First-principles data

When the aqueous conversion of [InBr(H2O)5]²⁺ (octahedral, singlet) to [InBr(H2O)6]²⁺ (pentagonal bipyramidal, singlet) (balanced by liquid water) is calculated with LC-ωPBE-D3(BJ)/SMD//B3LYP-D4 with no outer waters (remark: not checked against measurements), the standard Gibbs energy change (ΔG°, 25 °C) is 24.4 kJ/mol.
When the aqueous conversion of [Zr(NH2O)(OH)3(H2O)2] (distorted pentagonal bipyramidal, singlet, ligand bound by 1 O on N and 1 amine N) to [Zr(NH2OH)(OH)4(H2O)] (octahedral, singlet, ligand bound by 1 O on N, protonated at amine N) (balanced by liquid water; ligand, in any protonation state: hydroxylamine) is calculated with LC-ωPBE-D3(BJ)/SMD//B3LYP-D4 with no outer waters (remark: not checked against measurements), the standard Gibbs energy change (ΔG°, 25 °C) is -8.0 kJ/mol.
When the aqueous conversion of [Pb(C3H4N2)(OH)(H2O)2]⁺ (distorted seesaw, singlet, ligand bound by 1 ring N, protonated at ring N) to [Pb(C3H4N2)(OH)(H2O)]⁺ (trigonal pyramidal, singlet, ligand bound by 1 ring N, protonated at ring N) (balanced by liquid water; ligand, in any protonation state: pyrazole) is calculated with LC-ωPBE-D3(BJ)/SMD//B3LYP-D4 with no outer waters (remark: not checked against measurements), the standard Gibbs energy change (ΔG°, 25 °C) is -5.6 kJ/mol.
When the aqueous conversion of [Mn(C2H3N3)(H2O)5]²⁺ (octahedral, sextet, ligand bound by 1 ring N, protonated at ring N) to [Mn(C2H3N3)(H2O)6]²⁺ (pentagonal bipyramidal, sextet, ligand bound by 1 ring N, protonated at ring N) (balanced by liquid water; ligand, in any protonation state: 1,2,4-triazole) is calculated with LC-ωPBE-D3(BJ)/SMD//B3LYP-D4 with no outer waters (remark: not checked against measurements), the standard Gibbs energy change (ΔG°, 25 °C) is 28.9 kJ/mol.
We ran PBE0-D3(BJ)/SMD//B3LYP-D4 with no outer waters on the aqueous conversion of [Sr(C3H2O4)(H2O)6] (square antiprismatic, singlet, ligand bound by 2 carboxyl O) to [Sr(C3H2O4)(H2O)6] (capped trigonal prismatic, singlet, ligand bound by 1 carboxyl O) (ligand, in any protonation state: malonate) (remark: not checked against measurements) and found that its standard Gibbs energy change (ΔG°, 25 °C) is -0.1 kJ/mol.
We ran r²SCAN-D4/SMD//B3LYP-D4 with no outer waters on the aqueous conversion of [Co(C3H6NO2)(H2O)4]⁺ (octahedral, quartet, ligand bound by 1 amine N and 1 carboxyl O) to [Co(C3H6NO2)(H2O)5]⁺ (octahedral, quartet, ligand bound by 1 amine N) (balanced by liquid water; ligand, in any protonation state: L-alaninate) (remark: not checked against measurements) and found that its standard Gibbs energy change (ΔG°, 25 °C) is 35.4 kJ/mol.
We ran ωB97M-V/SMD//B3LYP-D4 with no outer waters on the aqueous conversion of [LaF(H2O)8]²⁺ (capped square antiprismatic, singlet) to [LaF(H2O)6]²⁺ (capped trigonal prismatic, singlet) (balanced by liquid water) (remark: not checked against measurements) and found that its standard Gibbs energy change (ΔG°, 25 °C) is -5.2 kJ/mol.
We ran ωB97M-V/SMD//B3LYP-D4 with no outer waters on the aqueous conversion of [Ti(HPO4)(OH)3(H2O)2]⁻ (distorted octahedral, singlet, ligand bound by 1 phosphoryl O, protonated at phosphoryl O) to [Ti(HPO4)(OH)3(H2O)]⁻ (octahedral, singlet, ligand bound by 2 phosphoryl O, protonated at phosphoryl O) (balanced by liquid water; ligand, in any protonation state: phosphate) (remark: not checked against measurements) and found that its standard Gibbs energy change (ΔG°, 25 °C) is -8.1 kJ/mol.
We ran ωB97M-V/SMD//B3LYP-D4 with 12 explicit outer waters and a learned potential's vibrations on the aqueous conversion of [Ru(C6H12NO4)(H2O)2]²⁺ (octahedral, doublet, ligand bound by 2 alcohol OH, 1 amine N and 1 carboxyl O, protonated at coordinated alcohol O ×2) to [Ru(C6H12NO4)(H2O)3]²⁺ (octahedral, doublet, ligand bound by 1 alcohol OH, 1 amine N and 1 carboxyl O, protonated at alcohol O and coordinated alcohol O) (balanced by liquid water; ligand, in any protonation state: bicinate) (remark: not checked against measurements; unsure by about 10 kJ/mol) and found that its standard Gibbs energy change (ΔG°, 25 °C) is 11.0 kJ/mol.
When the aqueous conversion of [Ce(OH)(H2O)8]²⁺ (capped square antiprismatic, doublet) to [Ce(OH)(H2O)6]²⁺ (pentagonal bipyramidal, doublet) (balanced by liquid water) is calculated with ωB97M-V/SMD//B3LYP-D4 with 12 explicit outer waters and a learned potential's vibrations (remark: not checked against measurements; unsure by about 10 kJ/mol), the standard Gibbs energy change (ΔG°, 25 °C) is 0.0 kJ/mol.
We ran LC-ωPBE-D3(BJ)/SMD//B3LYP-D4 with no outer waters on the aqueous conversion of [Ni(C2O4)2(H2O)2]²⁻ (octahedral, triplet, ligand bound by 4 carboxyl O) to [Ni(C2O4)2]²⁻ (square planar, singlet, ligand bound by 4 carboxyl O) (balanced by liquid water; ligand, in any protonation state: oxalate) (remark: not checked against measurements) and found that its standard Gibbs energy change (ΔG°, 25 °C) is 39.3 kJ/mol.
We ran PBE0-D3(BJ)/SMD//B3LYP-D4 with no outer waters on the aqueous conversion of [Ru(NO3)2(H2O)4]⁺ (octahedral, doublet, ligand bound by 2 O) to [Ru(NO3)2(H2O)3]⁺ (octahedral, doublet, ligand bound by 3 O) (balanced by liquid water; ligand, in any protonation state: nitrate) (remark: not checked against measurements) and found that its standard Gibbs energy change (ΔG°, 25 °C) is 21.5 kJ/mol.
When the aqueous conversion of [Cu(C2H3O2)(H2O)5]⁺ (octahedral, doublet, ligand bound by 1 carboxyl O) to [Cu(C2H3O2)(H2O)3]⁺ (square pyramidal, doublet, ligand bound by 2 carboxyl O) (balanced by liquid water; ligand, in any protonation state: acetate) is calculated with LC-ωPBE-D3(BJ)/SMD//B3LYP-D4 with no outer waters (remark: not checked against measurements), the standard Gibbs energy change (ΔG°, 25 °C) is -3.4 kJ/mol.